Relaxed structures from a DFT study of Ir(acac)(CO)2 adsorbed on Ir(111) precovered with 23.0 B per nm²

They can include metastable forms and reference structures, such as a clean host or a free molecule. Learned potentials proposed many of the starting structures, and made any amorphous part.

A slab (B37C7H7Ir151O4), relaxed in rev-vdW-DF2 with the first 100 atoms held:
206
Lattice="13.643 0 0 -6.8215 11.8152 0 0 0 32.5" pbc="T T F"
Ir 1.364 0.788 6
Ir 4.093 0.788 6
Ir 6.821 0.788 6
Ir 9.55 0.788 6
Ir 12.279 0.788 6
Ir 0 3.151 6
Ir 2.729 3.151 6
Ir 5.457 3.151 6
Ir 8.186 3.151 6
Ir 10.914 3.151 6
Ir -1.364 5.514 6
Ir 1.364 5.514 6
Ir 4.093 5.514 6
Ir 6.822 5.514 6
Ir 9.55 5.514 6
Ir -2.729 7.877 6
Ir 0 7.877 6
Ir 2.729 7.877 6
Ir 5.457 7.877 6
Ir 8.186 7.877 6
Ir -4.093 10.24 6
Ir -1.364 10.24 6
Ir 1.364 10.24 6
Ir 4.093 10.24 6
Ir 6.822 10.24 6
Ir 0 0 8.228
Ir 2.729 0 8.228
Ir 5.457 0 8.228
Ir 8.186 0 8.228
Ir 10.914 0 8.228
Ir -1.364 2.363 8.228
Ir 1.364 2.363 8.228
Ir 4.093 2.363 8.228
Ir 6.822 2.363 8.228
Ir 9.55 2.363 8.228
Ir -2.729 4.726 8.228
Ir 0 4.726 8.228
Ir 2.729 4.726 8.228
Ir 5.457 4.726 8.228
Ir 8.186 4.726 8.228
Ir -4.093 7.089 8.228
Ir -1.364 7.089 8.228
Ir 1.364 7.089 8.228
Ir 4.093 7.089 8.228
Ir 6.821 7.089 8.228
Ir -5.457 9.452 8.228
Ir -2.729 9.452 8.228
Ir 0 9.452 8.228
Ir 2.729 9.452 8.228
Ir 5.457 9.452 8.228
Ir 0 1.575 10.456
Ir 2.729 1.575 10.456
Ir 5.457 1.575 10.456
Ir 8.186 1.575 10.456
Ir 10.914 1.575 10.456
Ir -1.364 3.938 10.456
Ir 1.364 3.938 10.456
Ir 4.093 3.938 10.456
Ir 6.822 3.938 10.456
Ir 9.55 3.938 10.456
Ir -2.729 6.301 10.456
Ir 0 6.301 10.456
Ir 2.729 6.301 10.456
Ir 5.457 6.301 10.456
Ir 8.186 6.301 10.456
Ir -4.093 8.665 10.456
Ir -1.364 8.665 10.456
Ir 1.364 8.665 10.456
Ir 4.093 8.665 10.456
Ir 6.821 8.665 10.456
Ir -5.457 11.027 10.456
Ir -2.729 11.027 10.456
Ir 0 11.027 10.456
Ir 2.729 11.027 10.456
Ir 5.457 11.027 10.456
Ir 1.364 0.788 12.684
Ir 4.093 0.788 12.684
Ir 6.821 0.788 12.684
Ir 9.55 0.788 12.684
Ir 12.279 0.788 12.684
Ir 0 3.151 12.684
Ir 2.729 3.151 12.684
Ir 5.457 3.151 12.684
Ir 8.186 3.151 12.684
Ir 10.914 3.151 12.684
Ir -1.364 5.514 12.684
Ir 1.364 5.514 12.684
Ir 4.093 5.514 12.684
Ir 6.822 5.514 12.684
Ir 9.55 5.514 12.684
Ir -2.729 7.877 12.684
Ir 0 7.877 12.684
Ir 2.729 7.877 12.684
Ir 5.457 7.877 12.684
Ir 8.186 7.877 12.684
Ir -4.093 10.24 12.684
Ir -1.364 10.24 12.684
Ir 1.364 10.24 12.684
Ir 4.093 10.24 12.684
Ir 6.822 10.24 12.684
Ir -6.816 11.804 14.842
Ir 2.74 0.012 14.906
Ir 12.267 2.347 14.854
Ir 1.384 2.358 14.912
Ir 4.098 2.359 14.886
Ir 6.833 2.357 14.897
Ir 9.552 2.362 14.924
Ir 0.002 4.734 14.888
Ir 2.733 4.713 14.906
Ir 5.471 4.735 14.869
Ir 8.201 4.743 14.924
Ir 10.886 4.748 14.928
Ir 1.36 7.082 14.933
Ir 4.071 7.101 14.9
Ir 6.833 7.092 14.877
Ir 9.543 7.077 14.882
Ir 2.702 9.424 14.915
Ir 5.445 9.447 14.906
Ir -2.717 9.465 14.899
Ir 8.152 9.454 14.858
Ir -1.358 11.805 14.879
Ir 1.361 11.809 14.909
Ir 4.087 11.81 14.863
Ir -1.356 7.079 15.002
Ir -0.016 9.444 14.954
Ir -1.382 3.861 16.998
Ir 5.449 6.367 17.038
Ir -4.143 8.712 16.97
Ir -0.005 1.537 17.127
Ir 5.489 1.601 17.054
Ir -5.476 11.029 17.13
Ir 2.778 11.002 17.071
Ir 5.451 11.07 17.07
Ir 10.962 1.526 17.189
Ir 4.094 3.935 17.184
Ir 6.854 3.941 17.228
Ir 2.714 6.275 17.22
Ir 1.298 8.626 17.247
Ir 2.757 1.598 17.338
Ir 8.248 1.566 17.323
Ir 1.368 3.942 17.271
Ir 8.233 6.351 17.347
Ir 6.786 8.736 17.32
Ir 0.021 10.993 17.338
Ir -2.755 11.055 17.296
Ir 9.568 3.942 17.364
Ir -0.027 6.294 17.401
Ir -1.472 8.654 17.355
Ir 4.05 8.678 17.37
Ir -2.642 6.209 17.462
B 5.406 4.807 18.495
B -3.975 7.32 18.544
B 5.532 0.116 18.574
B 1.223 0.868 18.612
B -0.044 2.94 18.578
B 6.783 7.156 18.619
B 1.499 11.681 18.61
B -0.069 9.399 18.751
B 5.274 9.886 18.802
B 7.114 2.523 18.908
B 10.826 2.906 18.862
B 0.169 4.704 18.866
B 4.063 7.05 18.906
B -3.386 8.918 18.907
B 6.877 10.325 18.851
B -4.046 10.36 18.936
B 4.017 2.536 18.975
B 9.913 1.298 19.078
B 8.965 2.747 19.075
B 3.047 3.796 19.116
B 8.006 4.136 19.082
B 2.031 5.051 19.143
B 7.057 5.475 19.13
B -2.297 7.669 19.092
B 2.773 0.283 19.225
B -1.336 3.729 19.234
B -1.503 5.43 19.176
B 2.852 8.414 19.249
B 5.64 1.766 19.254
B 5.508 6.267 19.313
B 2.389 6.765 19.314
B 2.983 11.439 19.329
B 1.129 7.957 19.374
B 3.669 9.896 19.37
B -5.461 11.178 19.398
B 4.27 0.889 19.502
B 0.847 6.134 19.812
O -1.636 7.545 20.356
C -1.471 6.113 20.646
Ir -0.181 9.036 20.787
H 10.073 5.869 21.14
C -0.043 5.843 21.172
H 0.007 4.757 21.352
C 1.09 10.255 21.35
C -2.583 5.709 21.602
C -1.586 10.112 21.62
H -2.498 4.639 21.844
O 1.799 10.954 21.932
O -2.378 10.82 22.058
C 0.406 6.515 22.414
H -2.535 6.296 22.534
O 0.306 7.741 22.602
H 1.858 5.072 23.018
C 1.049 5.668 23.471
H 0.313 4.948 23.864
H 1.441 6.287 24.285

A slab (B37C7H7Ir151O4), relaxed in rev-vdW-DF2 with the first 100 atoms held:
206
Lattice="13.643 0 0 -6.8215 11.8152 0 0 0 32.5" pbc="T T F"
Ir 1.364 0.788 6
Ir 4.093 0.788 6
Ir 6.821 0.788 6
Ir 9.55 0.788 6
Ir 12.279 0.788 6
Ir 0 3.151 6
Ir 2.729 3.151 6
Ir 5.457 3.151 6
Ir 8.186 3.151 6
Ir 10.914 3.151 6
Ir -1.364 5.514 6
Ir 1.364 5.514 6
Ir 4.093 5.514 6
Ir 6.822 5.514 6
Ir 9.55 5.514 6
Ir -2.729 7.877 6
Ir 0 7.877 6
Ir 2.729 7.877 6
Ir 5.457 7.877 6
Ir 8.186 7.877 6
Ir -4.093 10.24 6
Ir -1.364 10.24 6
Ir 1.364 10.24 6
Ir 4.093 10.24 6
Ir 6.822 10.24 6
Ir 0 0 8.228
Ir 2.729 0 8.228
Ir 5.457 0 8.228
Ir 8.186 0 8.228
Ir 10.914 0 8.228
Ir -1.364 2.363 8.228
Ir 1.364 2.363 8.228
Ir 4.093 2.363 8.228
Ir 6.822 2.363 8.228
Ir 9.55 2.363 8.228
Ir -2.729 4.726 8.228
Ir 0 4.726 8.228
Ir 2.729 4.726 8.228
Ir 5.457 4.726 8.228
Ir 8.186 4.726 8.228
Ir -4.093 7.089 8.228
Ir -1.364 7.089 8.228
Ir 1.364 7.089 8.228
Ir 4.093 7.089 8.228
Ir 6.821 7.089 8.228
Ir -5.457 9.452 8.228
Ir -2.729 9.452 8.228
Ir 0 9.452 8.228
Ir 2.729 9.452 8.228
Ir 5.457 9.452 8.228
Ir 0 1.575 10.456
Ir 2.729 1.575 10.456
Ir 5.457 1.575 10.456
Ir 8.186 1.575 10.456
Ir 10.914 1.575 10.456
Ir -1.364 3.938 10.456
Ir 1.364 3.938 10.456
Ir 4.093 3.938 10.456
Ir 6.822 3.938 10.456
Ir 9.55 3.938 10.456
Ir -2.729 6.301 10.456
Ir 0 6.301 10.456
Ir 2.729 6.301 10.456
Ir 5.457 6.301 10.456
Ir 8.186 6.301 10.456
Ir -4.093 8.665 10.456
Ir -1.364 8.665 10.456
Ir 1.364 8.665 10.456
Ir 4.093 8.665 10.456
Ir 6.821 8.665 10.456
Ir -5.457 11.027 10.456
Ir -2.729 11.027 10.456
Ir 0 11.027 10.456
Ir 2.729 11.027 10.456
Ir 5.457 11.027 10.456
Ir 1.364 0.788 12.684
Ir 4.093 0.788 12.684
Ir 6.821 0.788 12.684
Ir 9.55 0.788 12.684
Ir 12.279 0.788 12.684
Ir 0 3.151 12.684
Ir 2.729 3.151 12.684
Ir 5.457 3.151 12.684
Ir 8.186 3.151 12.684
Ir 10.914 3.151 12.684
Ir -1.364 5.514 12.684
Ir 1.364 5.514 12.684
Ir 4.093 5.514 12.684
Ir 6.822 5.514 12.684
Ir 9.55 5.514 12.684
Ir -2.729 7.877 12.684
Ir 0 7.877 12.684
Ir 2.729 7.877 12.684
Ir 5.457 7.877 12.684
Ir 8.186 7.877 12.684
Ir -4.093 10.24 12.684
Ir -1.364 10.24 12.684
Ir 1.364 10.24 12.684
Ir 4.093 10.24 12.684
Ir 6.822 10.24 12.684
Ir 0.006 0.005 14.86
Ir 2.741 0.009 14.88
Ir 10.91 0.003 14.885
Ir 12.262 2.34 14.902
Ir 1.366 2.376 14.945
Ir 4.098 2.364 14.885
Ir 6.828 2.357 14.887
Ir 9.546 2.361 14.947
Ir 0.008 4.729 14.872
Ir 2.737 4.715 14.912
Ir 5.462 4.736 14.874
Ir 8.186 4.742 14.928
Ir 10.881 4.701 14.861
Ir -1.358 7.093 14.898
Ir 1.361 7.08 14.904
Ir 4.079 7.104 14.896
Ir 6.841 7.1 14.875
Ir 9.534 7.094 14.88
Ir 2.715 9.434 14.893
Ir 8.194 9.428 14.893
Ir -2.718 9.457 14.945
Ir 5.452 9.459 14.916
Ir -1.35 11.795 14.895
Ir 1.355 11.812 14.91
Ir -0.017 9.45 14.96
Ir 5.46 1.588 17.037
Ir -1.426 3.915 17.036
Ir -2.693 6.255 17
Ir 5.444 6.385 17.035
Ir -5.492 11.046 17.043
Ir 1.35 8.626 17.124
Ir 2.756 11.01 17.06
Ir 5.474 11.092 17.099
Ir 2.745 1.581 17.245
Ir 6.809 3.976 17.195
Ir -0.027 6.277 17.206
Ir 2.746 6.307 17.213
Ir -4.086 8.774 17.219
Ir -0.005 1.589 17.296
Ir 8.187 1.61 17.29
Ir 4.058 3.912 17.253
Ir 1.376 3.962 17.323
Ir 8.231 6.356 17.338
Ir 6.815 8.749 17.309
Ir -2.746 11.046 17.276
Ir 9.531 3.95 17.404
Ir 4.064 8.705 17.375
Ir 10.953 1.515 17.455
Ir -1.414 8.601 17.461
Ir -0.01 10.976 17.538
B 5.366 4.836 18.51
B -3.819 7.114 18.486
B 1.356 0.764 18.603
B -0.143 3.123 18.633
B 6.771 7.173 18.605
B 1.574 11.787 18.581
B 5.346 0.185 18.652
B 11.035 3.256 18.745
B 0.105 9.256 18.759
B 5.417 9.879 18.829
B 7.022 10.343 18.829
B 6.995 2.618 18.866
B -2.124 7.003 18.934
B 3.093 0.274 19.035
B 0.217 4.821 19.006
B 4.047 7.132 18.954
B -3.774 10.149 19.042
B 3.726 2.418 19.053
B 7.959 4.182 19.058
B 7.019 5.522 19.138
B -2.947 8.52 19.146
B 3.243 11.517 19.111
B 9.561 1.299 19.179
B 5.535 1.873 19.155
B 8.799 2.745 19.157
B 2.93 3.846 19.151
B 1.988 5.19 19.171
B 5.477 6.308 19.307
B 2.33 6.913 19.251
B -5.202 11.086 19.306
B -1.32 4.148 19.351
B 1.192 8.176 19.364
B 2.922 8.508 19.382
B 3.83 9.945 19.393
B -0.992 5.913 19.474
B 0.661 6.429 19.46
B 4.366 1.017 19.979
Ir -3.204 9.324 21.092
C -4.817 8.449 21.177
H 7.297 1.072 21.269
O 7.802 7.938 21.311
O -1.389 10.377 21.27
C 4.604 0.815 21.613
H 0.923 11.165 21.577
C -1.179 11.574 21.584
C 7.055 0.161 21.841
H 2.429 2.46 21.76
H 5.024 1.754 21.999
C 3.262 0.549 22.218
O -4.046 11.237 22.337
C -2.486 8.174 22.471
C 2.479 1.766 22.618
H 7.165 0.418 22.908
H 1.47 1.481 22.935
O -1.975 7.344 23.085
H 2.996 2.302 23.429

A slab (B37C7H7Ir151O4), relaxed in rev-vdW-DF2 with the first 100 atoms held:
206
Lattice="13.643 0 0 -6.8215 11.8152 0 0 0 32.5" pbc="T T F"
Ir 1.364 0.788 6
Ir 4.093 0.788 6
Ir 6.821 0.788 6
Ir 9.55 0.788 6
Ir 12.279 0.788 6
Ir 0 3.151 6
Ir 2.729 3.151 6
Ir 5.457 3.151 6
Ir 8.186 3.151 6
Ir 10.914 3.151 6
Ir -1.364 5.514 6
Ir 1.364 5.514 6
Ir 4.093 5.514 6
Ir 6.822 5.514 6
Ir 9.55 5.514 6
Ir -2.729 7.877 6
Ir 0 7.877 6
Ir 2.729 7.877 6
Ir 5.457 7.877 6
Ir 8.186 7.877 6
Ir -4.093 10.24 6
Ir -1.364 10.24 6
Ir 1.364 10.24 6
Ir 4.093 10.24 6
Ir 6.822 10.24 6
Ir 0 0 8.228
Ir 2.729 0 8.228
Ir 5.457 0 8.228
Ir 8.186 0 8.228
Ir 10.914 0 8.228
Ir -1.364 2.363 8.228
Ir 1.364 2.363 8.228
Ir 4.093 2.363 8.228
Ir 6.822 2.363 8.228
Ir 9.55 2.363 8.228
Ir -2.729 4.726 8.228
Ir 0 4.726 8.228
Ir 2.729 4.726 8.228
Ir 5.457 4.726 8.228
Ir 8.186 4.726 8.228
Ir -4.093 7.089 8.228
Ir -1.364 7.089 8.228
Ir 1.364 7.089 8.228
Ir 4.093 7.089 8.228
Ir 6.821 7.089 8.228
Ir -5.457 9.452 8.228
Ir -2.729 9.452 8.228
Ir 0 9.452 8.228
Ir 2.729 9.452 8.228
Ir 5.457 9.452 8.228
Ir 0 1.575 10.456
Ir 2.729 1.575 10.456
Ir 5.457 1.575 10.456
Ir 8.186 1.575 10.456
Ir 10.914 1.575 10.456
Ir -1.364 3.938 10.456
Ir 1.364 3.938 10.456
Ir 4.093 3.938 10.456
Ir 6.822 3.938 10.456
Ir 9.55 3.938 10.456
Ir -2.729 6.301 10.456
Ir 0 6.301 10.456
Ir 2.729 6.301 10.456
Ir 5.457 6.301 10.456
Ir 8.186 6.301 10.456
Ir -4.093 8.665 10.456
Ir -1.364 8.665 10.456
Ir 1.364 8.665 10.456
Ir 4.093 8.665 10.456
Ir 6.821 8.665 10.456
Ir -5.457 11.027 10.456
Ir -2.729 11.027 10.456
Ir 0 11.027 10.456
Ir 2.729 11.027 10.456
Ir 5.457 11.027 10.456
Ir 1.364 0.788 12.684
Ir 4.093 0.788 12.684
Ir 6.821 0.788 12.684
Ir 9.55 0.788 12.684
Ir 12.279 0.788 12.684
Ir 0 3.151 12.684
Ir 2.729 3.151 12.684
Ir 5.457 3.151 12.684
Ir 8.186 3.151 12.684
Ir 10.914 3.151 12.684
Ir -1.364 5.514 12.684
Ir 1.364 5.514 12.684
Ir 4.093 5.514 12.684
Ir 6.822 5.514 12.684
Ir 9.55 5.514 12.684
Ir -2.729 7.877 12.684
Ir 0 7.877 12.684
Ir 2.729 7.877 12.684
Ir 5.457 7.877 12.684
Ir 8.186 7.877 12.684
Ir -4.093 10.24 12.684
Ir -1.364 10.24 12.684
Ir 1.364 10.24 12.684
Ir 4.093 10.24 12.684
Ir 6.822 10.24 12.684
Ir 2.737 0.013 14.885
Ir 8.183 0 14.9
Ir 10.914 0.006 14.886
Ir 12.264 2.337 14.904
Ir 1.359 2.377 14.939
Ir 4.102 2.366 14.886
Ir 6.82 2.36 14.895
Ir 9.547 2.362 14.945
Ir 0.005 4.73 14.87
Ir 2.732 4.716 14.908
Ir 5.462 4.737 14.867
Ir 8.184 4.74 14.931
Ir 10.88 4.709 14.867
Ir -1.359 7.093 14.904
Ir 1.359 7.081 14.903
Ir 4.076 7.106 14.896
Ir 6.836 7.101 14.879
Ir 9.538 7.082 14.868
Ir 2.716 9.435 14.889
Ir 8.188 9.431 14.891
Ir -2.715 9.458 14.919
Ir 5.452 9.459 14.916
Ir -6.812 11.812 14.876
Ir -1.345 11.801 14.912
Ir -0.02 9.453 14.954
Ir -1.427 3.909 17.034
Ir -2.692 6.257 17.027
Ir 5.435 6.368 17.035
Ir 5.455 1.579 17.052
Ir 1.342 8.637 17.118
Ir -4.068 8.705 17.134
Ir -5.429 10.978 17.138
Ir 2.764 11.006 17.058
Ir 5.484 11.09 17.096
Ir 2.747 1.58 17.199
Ir 4.054 3.92 17.214
Ir 6.803 3.959 17.211
Ir -0.029 6.277 17.205
Ir 2.732 6.309 17.207
Ir -0.001 1.582 17.309
Ir 8.187 1.598 17.278
Ir 1.371 3.957 17.321
Ir 8.208 6.333 17.319
Ir 6.799 8.732 17.329
Ir -2.679 11.083 17.303
Ir 9.524 3.938 17.405
Ir 4.064 8.698 17.372
Ir 10.953 1.513 17.456
Ir -1.419 8.618 17.473
Ir -0.011 11.005 17.505
B 5.346 4.814 18.509
B -3.869 7.083 18.483
B 1.349 0.775 18.614
B -0.158 3.13 18.636
B 6.764 7.144 18.607
B 1.572 11.776 18.575
B 11.028 3.256 18.745
B -3.897 10.18 18.705
B 6.956 2.525 18.844
B 0.097 9.253 18.757
B 5.405 9.84 18.817
B 6.931 10.496 18.801
B 4.043 7.118 18.949
B 3.064 0.422 18.981
B 3.772 2.352 19.024
B 0.2 4.832 19.003
B -2.145 7.086 18.965
B 2.964 3.81 19.109
B 7.918 4.119 19.09
B 7.005 5.48 19.132
B 3.229 11.496 19.121
B -1.324 11.627 19.137
B 9.559 1.28 19.186
B 5.553 1.705 19.214
B 8.794 2.72 19.163
B 1.994 5.161 19.16
B 2.328 6.896 19.249
B -3.143 8.526 19.154
B -1.338 4.165 19.348
B 5.466 6.283 19.306
B 1.193 8.169 19.355
B 2.919 8.492 19.382
B 3.823 9.929 19.398
B -5.213 11.092 19.407
B -1.02 5.938 19.458
B 0.656 6.428 19.451
B 4.286 1.016 20.024
O -1.139 10.751 20.219
Ir -3.906 9.672 20.892
C 7.96 8.84 21.057
C -2.039 10.787 21.304
C 4.341 0.449 21.543
O 6.985 8.421 21.492
C -3.18 8.284 21.94
H 2.384 2.511 22.028
H 5.109 1.011 22.108
C 3.046 0.518 22.224
O -4.551 11.341 22.236
H -0.842 9.27 22.298
O -2.826 7.324 22.468
C -1.272 10.259 22.509
H -0.435 10.944 22.728
C 2.581 1.793 22.845
H 1.662 1.639 23.42
H -1.912 10.197 23.402
H 3.367 2.238 23.471

A slab (B37Ir150), relaxed in rev-vdW-DF2 with the first 100 atoms held:
187
Lattice="13.643 0 0 -6.8215 11.8152 0 0 0 32.5" pbc="T T F"
Ir 1.364 0.788 6
Ir 4.093 0.788 6
Ir 6.821 0.788 6
Ir 9.55 0.788 6
Ir 12.279 0.788 6
Ir 0 3.151 6
Ir 2.729 3.151 6
Ir 5.457 3.151 6
Ir 8.186 3.151 6
Ir 10.914 3.151 6
Ir -1.364 5.514 6
Ir 1.364 5.514 6
Ir 4.093 5.514 6
Ir 6.822 5.514 6
Ir 9.55 5.514 6
Ir -2.729 7.877 6
Ir 0 7.877 6
Ir 2.729 7.877 6
Ir 5.457 7.877 6
Ir 8.186 7.877 6
Ir -4.093 10.24 6
Ir -1.364 10.24 6
Ir 1.364 10.24 6
Ir 4.093 10.24 6
Ir 6.822 10.24 6
Ir 0 0 8.228
Ir 2.729 0 8.228
Ir 5.457 0 8.228
Ir 8.186 0 8.228
Ir 10.914 0 8.228
Ir -1.364 2.363 8.228
Ir 1.364 2.363 8.228
Ir 4.093 2.363 8.228
Ir 6.822 2.363 8.228
Ir 9.55 2.363 8.228
Ir -2.729 4.726 8.228
Ir 0 4.726 8.228
Ir 2.729 4.726 8.228
Ir 5.457 4.726 8.228
Ir 8.186 4.726 8.228
Ir -4.093 7.089 8.228
Ir -1.364 7.089 8.228
Ir 1.364 7.089 8.228
Ir 4.093 7.089 8.228
Ir 6.821 7.089 8.228
Ir -5.457 9.452 8.228
Ir -2.729 9.452 8.228
Ir 0 9.452 8.228
Ir 2.729 9.452 8.228
Ir 5.457 9.452 8.228
Ir 0 1.575 10.456
Ir 2.729 1.575 10.456
Ir 5.457 1.575 10.456
Ir 8.186 1.575 10.456
Ir 10.914 1.575 10.456
Ir -1.364 3.938 10.456
Ir 1.364 3.938 10.456
Ir 4.093 3.938 10.456
Ir 6.822 3.938 10.456
Ir 9.55 3.938 10.456
Ir -2.729 6.301 10.456
Ir 0 6.301 10.456
Ir 2.729 6.301 10.456
Ir 5.457 6.301 10.456
Ir 8.186 6.301 10.456
Ir -4.093 8.665 10.456
Ir -1.364 8.665 10.456
Ir 1.364 8.665 10.456
Ir 4.093 8.665 10.456
Ir 6.821 8.665 10.456
Ir -5.457 11.027 10.456
Ir -2.729 11.027 10.456
Ir 0 11.027 10.456
Ir 2.729 11.027 10.456
Ir 5.457 11.027 10.456
Ir 1.364 0.788 12.684
Ir 4.093 0.788 12.684
Ir 6.821 0.788 12.684
Ir 9.55 0.788 12.684
Ir 12.279 0.788 12.684
Ir 0 3.151 12.684
Ir 2.729 3.151 12.684
Ir 5.457 3.151 12.684
Ir 8.186 3.151 12.684
Ir 10.914 3.151 12.684
Ir -1.364 5.514 12.684
Ir 1.364 5.514 12.684
Ir 4.093 5.514 12.684
Ir 6.822 5.514 12.684
Ir 9.55 5.514 12.684
Ir -2.729 7.877 12.684
Ir 0 7.877 12.684
Ir 2.729 7.877 12.684
Ir 5.457 7.877 12.684
Ir 8.186 7.877 12.684
Ir -4.093 10.24 12.684
Ir -1.364 10.24 12.684
Ir 1.364 10.24 12.684
Ir 4.093 10.24 12.684
Ir 6.822 10.24 12.684
Ir 0.011 0.004 14.866
Ir 2.74 0.014 14.898
Ir 10.913 0.004 14.881
Ir 12.265 2.337 14.91
Ir 4.091 2.36 14.886
Ir 6.824 2.357 14.893
Ir 9.549 2.363 14.943
Ir 0.008 4.724 14.873
Ir 2.732 4.712 14.91
Ir 5.46 4.734 14.871
Ir 8.186 4.742 14.926
Ir 10.88 4.711 14.872
Ir -1.36 7.09 14.905
Ir 1.36 7.076 14.897
Ir 4.077 7.104 14.892
Ir 6.84 7.096 14.869
Ir 9.536 7.085 14.875
Ir 2.715 9.435 14.888
Ir 8.181 9.431 14.872
Ir -2.715 9.465 14.928
Ir 5.452 9.459 14.911
Ir -1.356 11.802 14.89
Ir 1.357 11.813 14.908
Ir 1.374 2.368 14.985
Ir -0.015 9.453 14.955
Ir 5.47 1.602 17.04
Ir -1.427 3.91 17.036
Ir -2.692 6.261 17.042
Ir 5.444 6.386 17.028
Ir 1.359 8.614 17.113
Ir -4.095 8.743 17.113
Ir -5.473 11.031 17.058
Ir 2.769 11.014 17.054
Ir 5.476 11.088 17.09
Ir 4.061 3.921 17.236
Ir 6.812 3.974 17.199
Ir -0.024 6.274 17.187
Ir 2.746 6.304 17.206
Ir -0.003 1.579 17.343
Ir 8.197 1.617 17.285
Ir 1.369 3.955 17.346
Ir 8.223 6.352 17.335
Ir 6.808 8.733 17.28
Ir -2.732 11.038 17.298
Ir 2.746 1.572 17.358
Ir 9.528 3.953 17.4
Ir -1.409 8.604 17.407
Ir 4.062 8.703 17.364
Ir 10.959 1.514 17.459
Ir 0.027 10.968 17.48
B 5.371 4.843 18.5
B -3.857 7.162 18.482
B 5.494 0.168 18.617
B 6.773 7.174 18.604
B 1.582 11.793 18.569
B 1.304 0.675 18.651
B -0.167 3.146 18.652
B 0.1 9.26 18.718
B 11.018 3.259 18.75
B 5.371 9.877 18.809
B 6.988 10.229 18.85
B 6.993 2.595 18.863
B 4.034 7.139 18.948
B 3.849 2.604 19.038
B 0.175 4.857 19.01
B -2.169 7.127 18.992
B -3 8.638 19.033
B -3.801 10.063 19.004
B 7.944 4.172 19.071
B 7.015 5.52 19.146
B 3.241 11.523 19.111
B 2.92 0.06 19.152
B 9.56 1.302 19.183
B 5.553 1.839 19.238
B 8.804 2.75 19.163
B 2.918 3.915 19.164
B 1.943 5.223 19.172
B 2.31 6.928 19.239
B -1.357 4.181 19.348
B 5.47 6.317 19.301
B -1.052 5.962 19.44
B 0.627 6.462 19.431
B 1.17 8.187 19.357
B 2.898 8.513 19.38
B 3.796 9.943 19.387
B -5.278 10.946 19.357
B 4.215 0.976 19.537
